DFT results

DFT-HSE06 gives a neutral Ti vacancy in TiMo₂Al₂ (P4/mbm, No. 127) (30 atoms per supercell, pure elements as reference) (remark: doubtful: it includes the strain energy of another functional's geometry) an E_f of 4.00 eV.

r2SCAN+D3(BJ) predicts that an As substitutional on O in O1-NiO₂ (substituted fraction x = 1/18) (remark: doubtful: two programs disagree under rev-vdW-DF2) has an average nearest-neighbor distance at the 3-coordinate dopant site of 1.840 Å.

PET-OMAD-S (machine-learned potential) gives the (100) surface of Au2Ag (Cmcm) (8.2 Å film) a surface formation energy of 1.19 J m⁻².

MACE-MPA-0 (machine-learned potential) predicts that Fe₂Ir₄Pt₃ (C2/m, No. 12) (remark: not the ground state) has a ΔEf of -0.03 eV/atom.

DFT-r2SCAN predicts that a Bi substitutional on Ge in GeCr₂VSe₆ (R3, No. 146) (substituted fraction x = 1/4) has an electronic DOS in a window of about ±0.4 eV centered on the Fermi energy of 0.335 states/eV per atom, a spin polarisation in the vicinity of the Fermi level of 50.38 %, a net spin magnetisation per cell of 30.91 μB and a maximum local spin moment of 3.098 μB.

DFT-HSE06 predicts that a S substitutional on N in V₄CP₂N (P-3m1, No. 164) (substituted fraction x = 1/4) has a substitution energy E_sub of 0.83 eV.

SevenNet-l3i5 (machine-learned potential) gives a (010)-oriented Nb₂RhAu₂ surface (Immm, No. 71) (8.0 Å slab) a surface formation energy of 1.55 J m⁻².

DFT-PBEsol predicts that a neutral Y vacancy in Y₂Cu₂Ga (C2/m, No. 12) (35-atom supercell) has an electronic DOS in a window of about ±0.4 eV centered on the Fermi energy of 0.720 states/eV per atom.

DFT-PBEsol gives Cr₂Hf₂C₃ (R3m, No. 160) (remark: doubtful) a ΔEf of -0.41 eV/atom.

HSE12s gives a (11-20)-oriented Fe₅Co surface (P-3m1, No. 164) (5.9 Å slab) a magnetic moment of 2.85 Bohr magnetons per atom.

DFT (LDA) predicts that a (101) slab of RbIF (thickness t ≈ 8 Å (ordered-cell indices), Cs substitution at the outermost Rb sites) has a conduction band minimum below the vacuum level of 2.64 eV.

optB88-vdW gives NbMoWPt2Si6 (Cm) (remark: doubtful: it includes the strain energy of another functional's geometry) an enthalpy of mixing ΔH_mix from the Cm end members NbMo₂Pt₂Si₆ and NbW₂Pt₂Si₆ of 0.310 meV/atom.

r2SCAN0 predicts that a Mo substitutional on Sn in SrSnO₃ (Imma, No. 74) (substituted fraction x = 1/8) has a theoretical energy gap between occupied and unoccupied states of 3.100 eV and a net spin magnetisation per cell of 2 μB.

DFT-r2SCAN gives a (10-10)-oriented ScPd₄Ga₂Al surface (R-3m, No. 166) (3.8 Å slab) a workfunction of 3.93 eV.

GW (G0W0 from r2SCAN) predicts that BeCdSeTe (P3m1, No. 156) has a theoretical bandgap of 2.48 eV.

DFT-PBEsol predicts that a neutral Al vacancy in LaGa₆Al (P4/mmm, No. 123) (32-atom supercell) has a mean outward displacement of first-shell atoms from the defect site of -0.208 Å and a maximum host-atom displacement of 0.216 Å.